{"compound": "titanium(IV) selenide", "space_group": "No. 166", "measured": "TiSe2 (hexagonal, P-3m1): density 5.26 g/cm³", "method": "r2SCAN+D3(BJ)", "lattice parameter a [Å]": 3.533, "unit cell dimension c [Å]": 18.72, "volumetric mass density [g/cm^3]": 5.066, "nearest-neighbor distance averaged over all atoms [Å]": 2.546, "average layer spacing d_avg [Å]": 6.240}
{"compound": "LaAu4", "space_group": "No. 139", "method": "GGA-PBEsol", "lattice parameter a [Å]": 6.584, "unit cell dimension c [Å]": 4.833, "volumetric mass density [g/cm^3]": 14.69, "nearest-neighbor distance averaged over all atoms [Å]": 2.743, "Au–neighbour distance averaged over the 9 closest atoms [Å]": 2.964}
{"compound": "HfTiTe3Se", "space_group": "No. 1", "method": "rev-vdW-DF2", "lattice parameter a [Å]": 3.779, "length of lattice vector b [Å]": 6.555, "unit cell dimension c [Å]": 7.648, "volumetric mass density [g/cm^3]": 6.983, "nearest-neighbor distance averaged over all atoms [Å]": 2.699, "Te–neighbour distance averaged over the 3 closest atoms [Å]": 2.837}
{"compound": "TiO2-II", "space_group": "Pbcn", "system": "Er substituting for Ti, 1 in 16", "method": "GGA-PBEsol", "lattice parameter a [Å]": 4.581, "length of lattice vector b [Å]": 5.517, "unit cell dimension c [Å]": 4.908, "average bond length at the dopant site (6 nearest neighbors) [Å]": 2.133, "change in average atomic volume [%]": 1.959}
{"compound": "Mn5Fe5Ga2", "space_group": "No. 12", "system": "Mo_Fe defect (next to 3 Fe, 3 Ga and 6 Mn), dopant: Mo, 20%", "method": "GGA-PBEsol", "remark": "doubtful", "lattice parameter a [Å]": 10.85, "length of lattice vector b [Å]": 3.579, "unit cell dimension c [Å]": 7.962, "average bond length at the dopant site (12 nearest neighbors) [Å]": 2.600, "change in average atomic volume [%]": 3.574}
{"compound": "MgCd3Zn2Se6", "space_group": "No. 8", "system": "S_Se defect (site 4 of 6), 1 in every 18 substituted", "method": "r²SCAN", "lattice parameter a [Å]": 15.57, "length of lattice vector b [Å]": 4.183, "unit cell dimension c [Å]": 10.01, "average bond length at the dopant site (4 nearest neighbors) [Å]": 2.509, "change in average atomic volume [%]": -0.722}
{"compound": "SnS2", "space_group": "Fd-3m", "system": "Si substituting for Sn, 25% Si", "method": "HSE", "lattice parameter a [Å]": 10.22, "average bond length at the dopant site (6 nearest neighbors) [Å]": 2.339, "change in average atomic volume [%]": -5.967}
{"compound": "Y2InN", "space_group": "No. 166", "method": "r²SCAN", "lattice parameter a [Å]": 3.534, "unit cell dimension c [Å]": 23.46}
{"compound": "La4O", "space_group": "No. 166", "system": "S_O defect, 1 in every 7 substituted", "method": "GGA-PBEsol", "lattice parameter a [Å]": 7.295, "unit cell dimension c [Å]": 8.958, "average bond length at the dopant site (6 nearest neighbors) [Å]": 2.800, "change in average atomic volume [%]": 3.915}
{"compound": "Sn5Ge2Si5", "space_group": "P3m1", "system": "P substituting for Si (site 5 of 5), 1 in 15", "method": "r²SCAN", "lattice parameter a [Å]": 4.207, "unit cell dimension c [Å]": 20.70, "average bond length at the dopant site (4 nearest neighbors) [Å]": 2.557, "change in average atomic volume [%]": 0.031}
{"compound": "rock salt zinc monoxide", "space_group": "No. 225", "system": "Ca_Zn defect, 1 in every 27 substituted", "method": "r²SCAN", "lattice parameter a [Å]": 4.287, "average bond length at the dopant site (6 nearest neighbors) [Å]": 2.252, "change in average atomic volume [%]": 1.397}
{"compound": "InAlTe3", "space_group": "R3m", "system": "Ge substituting for Al, 1 in 7", "method": "r2SCAN+rVV10", "lattice parameter a [Å]": 4.166, "unit cell dimension c [Å]": 29.96, "change in average atomic volume [%]": 3.259}